First-principles data

substrate-free ZrO2 film 6 cation layers thick, cut parallel to the (010) plane of the antipolar Pbca crystal, indexing cell: 10.1 × 5.3 × 5.1 Å, in-plane lattice: relaxed, reference area: as cut, surfaces: bare
functional: r²SCAN+rVV10
remark: not checked against measurements; the k-mesh can miss a band edge
electron affinity (from the bulk band edge, mean of both faces): 4.60 eV

free-standing HfO2 slab (parent phase: polar orthorhombic Pca21, orientation: (110), cation layers: 8), top and bottom surfaces each with 3 adsorbed NH3 per 36 Å² cell, polar direction c
functional: r²SCAN+rVV10
remark: not checked against measurements; some molecules are loosely bound and turn easily; sensitive to the arrangement of H; the k-mesh can miss a band edge
electron affinity (from the bulk band edge, mean of both faces): 0.42 eV

Pbcn Hf0.5Zr0.5O2 (110) slab in vacuum (4 cation layers), hkl relative to a 5.0 Å × 5.7 Å × 5.2 Å cell, alternating Hf and Zr cation planes, unpassivated
functional: r²SCAN+rVV10
remark: not checked against measurements; the k-mesh can miss a band edge
electron affinity (from the bulk band edge, mean of both faces): 1.73 eV

freestanding rutile-type TiO2 (P42/mnm) nanosheet with (101) faces and a thickness of 6 cation layers, 2 by 1 cell, each surface having taken up 2 NH3 for every 50 Å²
functional: one-shot HSE06 on r²SCAN+rVV10 orbitals and geometries
remark: not checked against measurements; sensitive to the arrangement of H; one-shot gaps come out too wide in this compound; the k-mesh can miss a band edge
electron affinity (from the bulk band edge, mean of both faces): 1.51 eV